Simulation summary

the reaction Ru(CH2CHCHCH2)(PhEt)* → Ru(CH2CHCHCH2)* + PhEt* on Ru(10-15) precovered with 11.8 H per nm² (1.69 nm² cell, PhEt: ethylbenzene) was studied in harmonic transition-state theory on optB88-vdW//rev-vdW-DF2 (remark: the same calculation in rev-vdW-DF2 missed its lab check on clean surfaces' barriers; an adsorbate's ring lies on the surface, and has nearly left its metal; may be too fast, as any rise to the separated fragments isn't counted), where its log10 of the forward rate constant in s⁻¹ at 200 °C equals 11.6, its log10 of the forward rate constant in s⁻¹ at 300 °C equals 11.9 and its log10 of the forward rate constant in s⁻¹ at 400 °C equals 12.1.

Within PBEsol at r²SCAN's lattice, O in an interstitial position paired with a Sb substitutional on Si in zinc-blende SiGe (an ordered alloy, charge -1, Cs symmetry, local vibrational mode: the highest of 8, an asymmetric Si-O-Si stretch) is found to have a harmonic mode frequency ω (64-site supercell, Brillouin zone sampled at one point) of 617 cm-1.

An O atom (bonded to 3 In and 1 Ga; 2.67 Å from the defect) at interstitial H (charge -1; as H on metal; nearest metals Ga at 1.6 Å, Ga at 2.7 Å, Zn at 2.7 Å, Zn at 3.0 Å and Zn at 3.3 Å) in amorphous In-Ga-Zn-O (In:Ga:Zn = 1:2:1) was studied in LAK on r²SCAN geometries (remark: such values missed their lab check; a learned potential made the glass; usually not the lowest form at this charge), where its C_Q (e²qQ/h) of ¹⁷O equals 2.75 MHz.

Within RPBE on r²SCAN geometries, La migration by the vacancy mechanism in NbSi2 (P6222) (on Si's site, paired with a vacancy of Si) (remark: not checked against measurements) is found to have a vacancy–solute binding energy, positive for attraction of 2.59 eV.

polar orthorhombic (Pca21) Hf0.75Zr0.25O2 with La on 6.25% of the cation sites and compensating vacancies on 1.56% of the O sites (stress-free, one quasi-random Hf23Zr7La2O63 cell, lowest unconstrained path found for polarization reversal in 32 formula units) was studied in r²SCAN+rVV10, where its volume per cation site at the transition state equals 33.62 Å3 and its computed band gap (at the transition state) equals 4.16 eV.

Within PBEsol on HSE06 geometries, a Cd substitutional on Ga paired with a Cd substitutional on Ga in alpha-gallium nitride (charge -1, spin 1/2, about Cs symmetry, nucleus: Ga with 4 N at 1.89 to 1.95 Å, 1.89 Å from the atom with the most spin, mean of 2 alike) (remark: the isotropic part lacks core polarization) is found to have a ⁶⁹Ga isotropic hyperfine coupling of -52.5 MHz and an axial hyperfine coupling constant b of ⁶⁹Ga (with A∥ = a + 2b) of -1.69 MHz.

A C substitutional on O in A-lanthanum oxide (spin state with total moment 1 μB for defect charge +3 and 2 μB for defect charge +2, metastable form of the defect at charge +3) was studied in HISS (remark: one charge is never the lowest (negative U); such values missed their lab check), where its Franck–Condon shift d_FC in charge state +3, from the geometry of charge state +2 equals 1.31 eV, its Huang–Rhys factor for lattice relaxation after the charge-state change +2 → +3, evaluated in charge state +3 equals 38, its effective phonon frequency ħΩ for charge state +3 in the +3/+2 configuration coordinate diagram equals 30 meV, its Franck–Condon shift d_FC in charge state +2, from the geometry of charge state +3 equals 1.27 eV, its Huang–Rhys factor for lattice relaxation after the charge-state change +3 → +2, evaluated in charge state +2 equals 40 and its effective phonon frequency ħΩ for charge state +2 in the +3/+2 configuration coordinate diagram equals 27 meV.

Within RPBE, interstitial B at the metastable form of the coincidence interface of C54 TiSi2(001) with N-terminated wurtzite AlN(000-1) (one solute atom in 0.79 nm², cells matched 4:9 at the surfaces, in-plane twist 0.1°, AlN strains 2.5% and 1.9%, abc setting ordered shortest to longest) (remark: the same calculation in r2SCAN missed its lab check; an idealized interface, with no sites tried inside the AlN; the clean interface may be only metastable; the conductor would break within itself first; the fracture surfaces are metastable) is found to have a ΔW_sep per solute atom (Rice-Wang), solute on the TiSi2 fracture surface, negative for embrittlement of -0.17 eV.

Substitutional Sn paired with substitutional Se in diamond cubic silicon (No. 227) (charge +1, spin 1/2, about C3v symmetry, nucleus: Si with 4 Si at 2.35 to 2.36 Å, 8.15 Å from the atom with the most spin, mean of 3 alike) was studied in DD-PBE0 on HSE06 geometries (remark: probably depends on the cell's size; the isotropic part lacks core polarization), where its A_iso(²⁹Si) equals -9.48 MHz and its ²⁹Si dipolar hyperfine coupling T (A∥ = a_iso + 2T) equals -0.20 MHz.

Within LAK on r²SCAN geometries, an O atom (bonded to 5 Zn; 2.97 Å from the defect) at an O vacancy (charge +2; the missing O was bonded to 1 In and 2 Zn; nearest metals Zn at 2.2 Å, In at 2.2 Å, Zn at 2.2 Å, Zn at 2.5 Å and Zn at 2.8 Å) in amorphous indium zinc oxide with an atomic In:Zn ratio of 1:3 (remark: such values missed their lab check; a learned potential made the glass) is found to have a C_Q (e²qQ/h) of ¹⁷O of -1.76 MHz.

The band of the C-H stretch of CH bonded to two C and Hf (mixed with the O-H stretch of hydrogen-bonded OH bonded to Si; 11 modes per cell) at the reacting site after the step O-Hf(C5H5)2Cl* + H2O → O-Hf(C5H5)2(OH)* + HCl (earlier: HfCp2Cl2 binds at O-H and loses Cl as HCl) on α-cristobalite SiO2(101) with 4.9 single silanols per nm² (1.6 nm² cell) was studied in r²SCAN+rVV10 (remark: such values missed their lab check in r2SCAN+rVV10; the product may have lower forms), where its minimum harmonic wavenumber among the band's modes equals 3198 cm-1 and its max. harmonic freq. in the band equals 3251 cm-1.

Within r²SCAN+rVV10//rev-vdW-DF2, the reaction N2O* → N2* + O* on Ir(111) precovered with 7.8 CO per nm² (1.03 nm² cell) (remark: not checked against measurements; the layer rearranges into a higher form than its reference, and a lower one may exist) is found to have a ΔE of reaction with adsorbates at infinite separation of -2.18 eV.

Within HSE06-D3(BJ)//r²SCAN+rVV10, the reaction Ga(C2H5)3(g) → Ga(C2H5)2* + C2H5* (dissociative adsorption; Ga(C2H5)2 goes to the Ge rest atom and C2H5 to the Ge adatom) at an adatom and the nearest rest atom (bare Ge and bare Ge) on 2×2 adatom structure of clean Ge(111) (cell cross-section 1.66 nm² parallel to the surface) (remark: not checked against measurements) is found to have an adsorption energy before reaction, E(adsorbed) − E(separated) of -1.32 eV and a reaction energy relative to the separated reactants of -2.01 eV.

An O atom (bonded to 1 In and 2 Ga at 1.81 to 2.12 Å) in amorphous In-Ga-Zn oxide (In:Ga:Zn = 1:4:1) (defect-free, quenched sample 8) was studied in r²SCAN with semicore states (remark: such values missed their lab check; a learned potential made the glass), where its C_Q (e²qQ/h) of ¹⁷O equals 5.25 MHz.

An Y substitutional on Zr paired with a C substitutional on O in HfZrO4 (HZO) (No. 7) (polar orthorhombic phase, Hf and Zr in alternate (001) planes, charge 0, spin 1/2, on the O site with 2 Hf and 1 Zr at a mean 2.11 Å, about C1 symmetry, nucleus: Zr with 7 O at 2.00 to 2.27 Å and 1 C at 2.73 Å, 2.73 Å from the atom with the most spin) was studied in DD-PBE0 on HSE06 geometries (remark: this charge is never the stable one), where its C_Q(⁹¹Zr) equals 28.9 MHz and its Voronoi spin population of the atom equals 0.013 electrons.

Si-H cleavage by NH2O⁻(aq) in Si(SiH3)F2-H (cluster model for Si) (with 3 extra explicit water molecules and 1 M etchant, via an associative route) was studied in r²SCAN-D4/SMD//B3LYP-D4 (remark: this method missed its lab check), where its Gibbs energy of activation at 25 °C taken as the largest increase from the reactants or any preceding minimum on or off the reaction path equals 40.1 kJ mol⁻¹ and its log10 of the Eyring rate constant per bond (s⁻¹) at 25 °C and 1 M etchant equals 5.8.

Within r²SCAN molecular dynamics, the recoil ejection of InF from the surface of initially bare amorphous InGaZnO4, then modified (added HF: 7.7 per nm²) (kick along the outward normal to the group InF as a whole, which has 3 In-O and 2 In-F bonds to the surface and whose In lies 1.80 Å below the highest atom, 1.16 nm² cell at 0 K, one trajectory after a recoil of 8.361 eV) (remark: may be off, as the trajectory didn't conserve energy well; a learned potential made the glass) is found to have a ΔE_pot at 14.8 fs of 0.90 eV, a ΔE_pot at 32.8 fs of 2.62 eV, a ΔE_pot at 53.8 fs of 4.11 eV, a ΔE_pot at 83.8 fs of 5.12 eV, a ΔE_pot at 122.8 fs of 6.04 eV and a ΔE_pot at 181.3 fs of 6.20 eV.

Within harmonic transition-state theory on r²SCAN+rVV10//rev-vdW-DF2, *HfNF2 + *H → *HfNF + *HF on the mixed Hf/N-terminated HfN(100) surface (remark: the same calculation in rev-vdW-DF2 missed its lab check on barriers; freeing the products takes more than this barrier; the path's real top is probably higher; a lower minimum lies just before the saddle; only an estimate, as no saddle converged; a reactant or product has no intact minimum) is found to have a common logarithm of the rate constant of the forward reaction in s⁻¹ per site, at 200 °C and unit coverages of -17.3, a common logarithm of the rate constant of the forward reaction in s⁻¹ per site, at 300 °C and unit coverages of -11.9 and a common logarithm of the rate constant of the forward reaction in s⁻¹ per site, at 400 °C and unit coverages of -8.1.

Within RPBE ΔSCF on r²SCAN+rVV10 geometries, a C atom (bonded to 2 F, and to 2 Mo of the surface) of intact adsorbed CF2 on 0.5 ML O(3-fold hollow)/Mo(110)-(2×1) (at a coverage of 0.89/nm²) (remark: not checked against measurements) is found to have a C 1s BE shift from C with 2 bonded F neighbors in CF2 vapor (WF of the adsorbate-free surface added) of -6.94 eV.

the gas-phase reaction of RhCl(CO)2 with HBr giving the oxidative-addition product RhHBrCl(CO)2 was studied in PW6B95-D3(BJ)//ωB97X-D3(BJ) (remark: the same calculation in ωB97M-V missed its lab check on activation energies), where its enthalpic barrier at 298 K from infinitely separated reactants along the singlet reaction path equals -33.4 kJ mol⁻¹.

A Ga atom (bonded to 5 O; 3.65 Å from the defect) at an O vacancy holding two H (charge 0; as two H on metals; the missing O was bonded to 2 In and 1 Zn; nearest metals Zn at 2.0 Å, In at 2.1 Å, Zn at 2.9 Å, In at 3.1 Å and Zn at 3.4 Å) in amorphous In-Ga-Zn-O (In:Ga:Zn = 2:1:2) was studied in DFT-r2SCAN (remark: not checked against measurements; a learned potential made the glass; includes a lasting rearrangement of the glass; with the core hole its sign may differ), where its initial-state Ga 1s core-level binding energy shift relative to the Ga average in the defect-free film equals 0.03 eV and its Ga 1s binding energy shift in the initial-state approximation, relative to the same atom without the defect equals -0.11 eV.

Within rev-vdW-DF2, SiH3N(CH3)2 adsorbed on Si-terminated IrSi(011) (axes b < a < c) precovered with 2.5 CH2CHCH2 per nm² (1.57 nm² cell) (remark: the layer rearranges into a higher form than its reference, and a lower one may exist; it may split as it lands) is found to have a d(N_ads–Si_surf), shortest of 2.03 Å, a longest C–N bond in the adsorbed species of 1.50 Å, a r(N–Si) within the adsorbate of 1.83 Å and a longest Si–H bond in the adsorbed species of 1.50 Å.

Within HSE06+D3(BJ), interstitial oxygen near the interface between amorphous Al2O3 and monolayer MoS2 (2.1 Å into amorphous Al2O3 from interface 1, bonded to 1 Al + 1 O at charge +2 and to 2 Al + 1 H at charge -2) (remark: one site in one model; the defect moves or rebonds away from this site; this method missed its lab check) is found to have a 17O isotropic hyperfine interaction at the main spin-bearing atom, charge state -1 of -51.0 MHz.

[Sb(O2)(OH)5]2− in water (octahedral, singlet, ligand bound by 1 O; ligand, in any protonation state: peroxide) was studied in ωB97M-V/SMD//B3LYP-D4 with 12 explicit outer waters, where its summed IAO partial charge of the outer waters equals -0.63 e.

Within r²SCAN on r²SCAN+rVV10 geometries, a surface Ti atom (bonded to H and 8 Si, and to Si of the adsorbate; level with the adsorbate-free surface's top heavy atom) beside intact adsorbed SiH2 on clean C54 TiSi2(001) surface (at a coverage of 0.64/nm²) (remark: the thin slab distorts; the surface is metastable, as it has a lower form) is found to have a ground-state partial charge on Ti from Bader analysis of 1.26 e and a Ti Bader charge (core-hole state, incl. hole charge) of 0.86 e.

The reaction H2O(g) → OH* + H* (dissociative adsorption; OH goes to the Ga atom and H to the As atom) at two bonded surface atoms (bare Ga and bare As) on clean (110) face of GaAs (cell cross-section 1.35 nm² parallel to the surface) was studied in transition-state theory on ωB97M-V//r²SCAN+rVV10 (remark: r2SCAN+rVV10 missed its lab check on barriers), where its lg(r/s⁻¹) per free surface site, gas → TS, 1 Torr, 400 °C equals -2.7, its lg(r/s⁻¹) per free surface site, gas → TS, 1 Torr, 550 °C equals -1.7, its lg(r/s⁻¹) per free surface site, gas → TS, 1 Torr, 700 °C equals -1.0, its log10(k/s⁻¹) from the adsorbed state at 400 °C equals 1.4, its log10(k/s⁻¹) from the adsorbed state at 550 °C equals 3.6 and its log10(k/s⁻¹) from the adsorbed state at 700 °C equals 5.0.

Within rev-vdW-DF2, HfSSe/HfSe2 heterobilayer (top/bottom) in AbC/AcB stacking, upper layer S-Hf-Se bottom to top (anion positions in capital letters, lowest plane first, strained to remove the lattice mismatch) (remark: not checked against measurements; sensitive to the choice of valence shells) is found to have an interlayer separation measured between the facing planes of atoms of 3.070 Å.

A Sr substitutional on La paired with a N substitutional on O in rhombohedral perovskite lanthanum aluminate (charge +2, atom: N with 2 O at 1.46 to 1.52 Å, 1 Al at 1.83 Å, 1 La at 2.40 Å and 1 Sr at 2.64 Å, part of the defect) was studied in PBEsol ΔSCF on r²SCAN geometries (remark: such values missed their lab check), where its N 1s BE shift referenced to the nitrogen-on-oxygen defect with charge -1 equals 6.22 eV.

Within PBE0-D3(BJ)/SMD//B3LYP-D4 with no outer waters, aqueous [Fe(C6H4O2)2(H2O)2]⁻ + C6H4O2²⁻ ⇌ [Fe(C6H4O2)3]³⁻ + 2 H2O (ligand, in any protonation state: catecholate) (remark: the same calculation in ωB97M-V/SMD missed its lab check; the method's mean absolute error on like measurements is 10.0 log units) is found to have a lg K for complex formation at 25 °C of 19.1.

interstitial H near the orthorhombic Hf0.5Zr0.5O2(100)/amorphous Al2O3 interface (depth of 3.5 Å in amorphous Al2O3 from interface 1, 1 O neighbor(s) in charge state +1, 2 Al neighbor(s) in charge state -1) was studied in DFT-HSE06 (remark: one site in one model; one charge is only metastable; its depth differs with its charge; this method missed its lab check), where its E(+1/0) − E_v, orthorhombic Hf0.5Zr0.5O2 equals 5.78 eV, its E_C − ε(+1/0) for orthorhombic Hf0.5Zr0.5O2 equals -0.21 eV, its (+1/0) charge transition level above the VBM of amorphous Al2O3 equals 5.32 eV and its trap depth below the conduction band of amorphous Al2O3, +1/0 transition equals 0.12 eV.

An N atom (bonded to 2 C and W; accepting an H bond from O) of intact adsorbed W(NtBu)2(NMe2)2 on amorphous Al2O3 surface with OH at an areal density of 7.2 nm⁻² (at a coverage of 0.45/nm²) was studied in HSE06 ΔSCF on r²SCAN+rVV10 geometries (remark: its lab check passed, but had no case like this; one small patch, and a learned potential made the glass; the surface is metastable, as it has a lower form; at best metastable, as a reacted form is lower), where its N 1s binding energy (referenced to the vacuum level of the adsorbate-free surface, calibrated to one measured line) equals 402.86 eV.

Co single atom + 2 V_Se2 (adjacent columns) in free-standing 1H-MoSe2 monolayer was studied in RPBE on r²SCAN+rVV10 geometries (remark: the same calculation in r2SCAN+rVV10 missed its lab check; the path didn't fully converge), where its transition-state energy relative to the isolated atom, for passage through the sheet equals -2.71 eV and its saddle-point energy for permeation through the sheet, relative to an adatom on the pristine sheet equals -1.13 eV.